First-principles data

We ran HSE06 on a chlorine-on-oxygen substitution (ClO) (5-fold site) in Na2AuCoO4 (Amm2) (1 in every 16 substituted) (remark: not the ground state) and found that its calculated widest DOS gap near the Fermi level EF is 2.864 eV, its calculated gap between the highest occupied and lowest unoccupied levels is 2.864 eV, its net μ_spin per cell is 9 μ_B and its max. atomic spin moment ms is 2.566 μ_B.
When Mg2GaAl3O8 (R3m) is calculated with r2SCAN, the mean atomic volume is 9.6 Å³/atom.
When the (11-20) surface of Sn2Ge3SeTe4 (R3m) (6.4 Å film) is calculated with PBEsol, the E_surf is 0.44 J/m².
When the (100) TaRu2Ge surface (I4/mmm) (4.1 Å thick film) is calculated with r2SCAN, the work function Φ is 4.32 eV.
When a neutral Ru-on-B antisite in TaRu3B (Pm-3m) (40-atom cell, from the pure elements) is calculated with r2SCAN+SOC (remark: doubtful: it includes the strain energy of another functional's geometry), the formation enthalpy is 7.07 eV.
When the (101) Hf5CuZn4 surface (P4/mmm) (9.5 Å thick film) is calculated with HSEsol, the calculated Eg is 0.00 eV.
When the (10-10) Au5Ag surface (P-62m) (17.2 Å thick film) is calculated with EAM (force field), the E_surf is 1.21 J/m².
When Cs2Cd2OSe2 (C2/m) is calculated with HSE06, the ΔEf is -1.10 eV per atom.